DFT-r2SCAN gives the (110) Zr6GeSi surface in P-4 a surface formation energy of 1.77 J m-2.
DFT-r2SCAN gives the (010) surface of CrZr15O7N17 in P1 (remark: may be polar) a surface formation energy of 1.39 J m-2.
DFT-r2SCAN gives the (100) surface of CsGaTe2 in C2/c a surface formation energy of 0.17 J m-2.
DFT-r2SCAN predicts that the (211) Ca3NTe surface in Pm-3m has a surface formation energy of 0.41 J m-2.
DFT-r2SCAN predicts that the (001) SrLaSiO3N surface in Pnma has a surface formation energy of 1.13 J m-2.
r2SCAN+rVV10 predicts that the (11-20) Zn2GeTe4 surface in P-3m1 has a surface formation energy of 0.22 J m-2.
DFT-r2SCAN gives the (131) BaV2WO6 surface in Amm2 (remark: may be polar) a surface formation energy of 1.54 J m-2.
DFT-r2SCAN gives the (201) K2As3 surface in Fddd a surface formation energy of 0.23 J m-2.
DFT-r2SCAN predicts that the (111) ZrNbGaGe3 surface in C2 has a surface formation energy of 1.50 J m-2.
DFT-r2SCAN gives the (11-21) surface of Sc3BO2 in P63/mmc (remark: perhaps lowered by a distortion) a surface formation energy of 0.53 J m-2.
DFT-r2SCAN gives the (01-12) MgNbO3 surface in R3c a surface formation energy of 1.30 J m-2.
DFT-r2SCAN gives the (10-10) GeSi7C8 surface in P6_3mc (remark: may be polar) a surface formation energy of 3.07 J m-2.
DFT-r2SCAN gives the (120) Cu7ZnTa7TcN16 surface in C2/m a surface formation energy of 1.13 J m-2.
DFT-r2SCAN gives the (100) BaZnIn6 surface in P4/mmm a surface formation energy of 0.53 J m-2.
DFT-r2SCAN predicts that the (001) Mo4NiPt3 surface in Pmmn has a surface formation energy of 2.35 J m-2.
r2SCAN+rVV10 predicts that the (110) AgSi2P3 surface in Cmc2_1 has a surface formation energy of 0.73 J m-2.
RPBE gives the (111) CoPd surface in Cmcm a surface formation energy of 1.39 J m-2.
r2SCAN+rVV10 predicts that the (011) Bi3SnO7 surface in C222_1 has a surface formation energy of 0.72 J m-2.
DFT-r2SCAN predicts that the (20-21) surface of Lu2ZnGa2O7 in P63mc (remark: may be polar) has a surface formation energy of 1.31 J m-2.
DFT-r2SCAN gives the (230) InGa3Sb4 surface in Pmn2_1 a surface formation energy of 0.45 J m-2.
DFT-r2SCAN gives the (0001) CaHf2ZrN4 surface in R-3m a surface formation energy of 1.85 J m-2.
r2SCAN+rVV10 gives the (33-1) Hg2ZnTe3 surface in Cc a surface formation energy of 0.31 J m-2.
DFT-r2SCAN gives the (001) Mg2Pt4Si surface in P4/mmm a surface formation energy of 1.45 J m-2.
DFT-r2SCAN gives the (110) Zn7Be24SnTe32 surface in P-43m a surface formation energy of 0.29 J m-2.